Simulation summary

With SCAN, we obtain for Sn2HfBa3O9 [No. 47] (with the lattice vectors of Ba3HfTi2O9) a CBM effective mass of 0.30 m0.
Calculations on GeSi4C5 [I-4] (-2% uniaxial strain along [110]) with DFT-PBE yield a CBM effective mass of 0.31 m0.
With DFT-PBEsol, we obtain for Al2AsP [P3m1] (on the lattice of Ga2AsP) a CBM effective mass of 0.32 m0.
With DFT-PBEsol, we obtain for clinopyroxene MgGeO3 [C2/c] (+3.6% uniaxial strain along [001]) a CBM effective mass of 0.34 m0.
With optB88-vdW, we obtain for SnTiPb2O6 [No. 123] (with the lattice vectors of Ba2TiSnO6) (remark: doubtful) a CBM effective mass of 0.44 m0.
Calculations on In2Zn2CdO6 [No. 160] (+1.6% biaxial strain parallel to (11-20)) with rSCAN yield a CBM effective mass of 0.17 m0.
Calculations on Ba3ZrPbSnO9 [Amm2] with DFT-PBE yield a CBM effective mass of 0.25 m0.
Calculations on ZrPb2GeN4 [No. 8] (15 GPa) with DFT-PBEsol yield a CBM effective mass of 0.50 m0.
With DFT-PBE, we obtain for AlIn2ScO6 [No. 146] a CBM effective mass of 0.32 m0.
With DFT-PBE, we obtain for Ta2HfCaO8 [No. 3] (remark: doubtful) a CBM effective mass of 2.23 m0.
Calculations on sodium hexachlorostannate [No. 225] with DFT-PBEsol yield a CBM effective mass of 0.40 m0.
With DFT-PBEsol, we obtain for FeLa2LiO6 [No. 148] (under biaxial strain of +2.4% in the (0001) plane, other dimensions fixed) a CBM effective mass of 1.21 m0.